Simulation summary

[HSE] Sc₂In₃AlN₆ (P31m): calculated largest energy gap near the Fermi level = 2.504 eV, calculated E_LUMO − E_HOMO = 2.504 eV
[r²SCAN] RbGaH₂ (Pnma), In substitutional on Ga, 1 out of 16: calculated largest energy gap near the Fermi level = 1.675 eV, calculated E_LUMO − E_HOMO = 1.675 eV
[PBEsol+D3] Rb₂PbO₃ (Pnma) (remark: doubtful): calculated largest energy gap near the Fermi level = 1.461 eV
[HSE12] cuprite (Cu₂O): calculated largest energy gap near the Fermi level = 2.550 eV, calculated E_LUMO − E_HOMO = 2.550 eV [measured: band gap 2.2 eV (direct)]
[HISS] MgScCrS₄ (Imma), Ti substitutional on Sc, 1 out of 4 (remark: doubtful): calculated largest energy gap near the Fermi level = 2.616 eV
[r2SCAN-L] ordered In₁.₅Ga₀.₅O₃ (R3̄), Si substitutional on Ga (site 1 of 2), 1 out of 4: calculated largest energy gap near the Fermi level = 1.591 eV, calculated E_LUMO − E_HOMO = 0.000 eV
[HSE] CdI2-type SiS₂, Mg substitutional on Si, Mg doping level: 11.1%: calculated largest energy gap near the Fermi level = 2.139 eV, calculated E_LUMO − E_HOMO = 0.000 eV
[HSE] ordered Rb₀.₆Li₀.₄I (Immm), Cl substitutional on I (4-fold site), 1 out of 25: calculated largest energy gap near the Fermi level = 4.458 eV, calculated E_LUMO − E_HOMO = 4.458 eV
[HSE] Y₃Sc₄InN₈ (Cm), neutral Sc-on-Y antisite (site 1 of 3), 32-atom supercell: calculated largest energy gap near the Fermi level = 1.480 eV, calculated E_LUMO − E_HOMO = 1.480 eV
[HSEsol] TiSi₂C₃ (Cm), Bi substitutional on Si (site 1 of 4), 1 out of 16: calculated largest energy gap near the Fermi level = 2.116 eV, calculated E_LUMO − E_HOMO = 0.000 eV, cell spin magnetic moment = 1 μB, largest on-site spin moment = 0.093 μB
[HSE] MgCdZnO₃ (P2/m), neutral Mg-on-Zn antisite (site 1 of 2), 24-atom supercell: calculated largest energy gap near the Fermi level = 2.223 eV, calculated E_LUMO − E_HOMO = 2.223 eV
[r²SCAN] Ca₂NI (P6₃/mmc): calculated largest energy gap near the Fermi level = 2.753 eV, calculated E_LUMO − E_HOMO = 2.753 eV
[PBE0-1/3] RbFeO₆I (P312), neutral Ar interstitial, 27-atom supercell: calculated largest energy gap near the Fermi level = 4.878 eV, calculated E_LUMO − E_HOMO = 4.878 eV, cell spin magnetic moment = 6 μB, largest on-site spin moment = 1.939 μB
[r2SCANh] O1-NiO2 (P-3m1), In substituting for Ni, 1 in 9: calculated largest energy gap near the Fermi level = 1.078 eV, calculated E_LUMO − E_HOMO = 0.000 eV
[HSE] BiAsSe₃ (R3m), Si substitutional on As, 1 out of 7 (remark: doubtful: the cells may differ in a second way, such as a distortion that only some of them made, so their differences needn't come from the stated change): calculated largest energy gap near the Fermi level = 0.681 eV, calculated E_LUMO − E_HOMO = 0.681 eV
[HSE] NaBaAgSnS4 (I-4), neutral Sn vacancy, 32-atom cell: calculated largest energy gap near the Fermi level = 1.106 eV, calculated E_LUMO − E_HOMO = 0.829 eV, cell spin magnetic moment = 4 μB, largest on-site spin moment = 0.335 μB
[HSE] ordered Ga₀.₇₅Al₀.₂₅P₀.₆₂₅As₀.₃₇₅ (Pm), neutral Ga-site vacancy (site 3 of 6), 32-atom supercell: calculated largest energy gap near the Fermi level = 1.153 eV, calculated E_LUMO − E_HOMO = 0.000 eV
[HSE06+D3(BJ)] TeP₂O₆F₂ (P3̄), neutral F-site vacancy, 33-atom supercell: calculated largest energy gap near the Fermi level = 2.417 eV, calculated E_LUMO − E_HOMO = 2.417 eV, cell spin magnetic moment = 1 μB, largest on-site spin moment = 0.279 μB
[HISS] ordered In₀.₃₇₅Ga₀.₁₂₅Al₀.₅P (P3m1), Si substitutional on Ga, 1 out of 4 (remark: doubtful): calculated largest energy gap near the Fermi level = 1.177 eV, cell spin magnetic moment = 0.500 μB, largest on-site spin moment = 0.029 μB
[DD-PBE0] GeSe₂ (I4̄2d), Mn substitutional on Ge, 1 out of 16: calculated largest energy gap near the Fermi level = 0.846 eV, calculated E_LUMO − E_HOMO = 0.673 eV, cell spin magnetic moment = 3 μB, largest on-site spin moment = 3.609 μB [measured: undoped GeSe2 (amorphous): optical gap 2.1 eV (298 K)]
[GGA-PBEsol] SnPS3 (P21/c), Te substituting for P, 1 in 8: calculated largest energy gap near the Fermi level = 1.004 eV, calculated E_LUMO − E_HOMO = 0.147 eV
[optPBE-vdW] cubic CaSiO₃ perovskite (Pm3̄m), Bi substitutional on Si, 1 out of 8: calculated largest energy gap near the Fermi level = 3.467 eV, calculated E_LUMO − E_HOMO = 0.000 eV
[HSE] InGa₂P₃ (P2), S substitutional on P (next to 3 Ga and 1 In), 1 out of 12: calculated largest energy gap near the Fermi level = 1.563 eV, calculated E_LUMO − E_HOMO = 0.000 eV
[DD-RSH-CAM] Cd3ZnSe4 (P-43m): calculated largest energy gap near the Fermi level = 1.788 eV, calculated E_LUMO − E_HOMO = 1.788 eV
[DD-r2SCANH] Cs₂LaLuS₄ (P3̄m1), Hf substitutional on La, 1 out of 4 (remark: doubtful: the k-mesh, or the interpolation on it, may be too coarse): calculated largest energy gap near the Fermi level = 2.748 eV
[HSE] Ti₃SnO₈ (P2), Cl substitutional on O (site 2 of 4), 1 out of 32: calculated largest energy gap near the Fermi level = 3.767 eV, calculated E_LUMO − E_HOMO = 0.000 eV
[HSE] AuCoS₂ (P2/c), neutral S-on-Au antisite, 32-atom supercell: calculated largest energy gap near the Fermi level = 1.037 eV, calculated E_LUMO − E_HOMO = 0.000 eV
[HSE06+D3(BJ)] TaOCl₂Br (C2/m), S substitutional on Cl (2-fold site), 1 out of 12: calculated largest energy gap near the Fermi level = 2.276 eV, calculated E_LUMO − E_HOMO = 2.276 eV, cell spin magnetic moment = 1 μB, largest on-site spin moment = 0.721 μB
[HSE] chalcopyrite CuGaSe₂, Sc substitutional on Cu, 1 out of 8: calculated largest energy gap near the Fermi level = 1.186 eV, calculated E_LUMO − E_HOMO = 0.000 eV [measured: undoped CuGaSe2 (chalcopyrite, I-42d): band gap 1.7 eV]
[r²SCAN] HfZrSSe3 (P3m1): calculated largest energy gap near the Fermi level = 0.633 eV, calculated E_LUMO − E_HOMO = 0.633 eV
[HSE] SnGe₆Se₃Te₄ (Cm): calculated largest energy gap near the Fermi level = 0.461 eV, calculated E_LUMO − E_HOMO = 0.461 eV
[HSE] Pb7S2Se5 (C2/m), P substituting for S, 1 in 6: calculated largest energy gap near the Fermi level = 0.700 eV, calculated E_LUMO − E_HOMO = 0.000 eV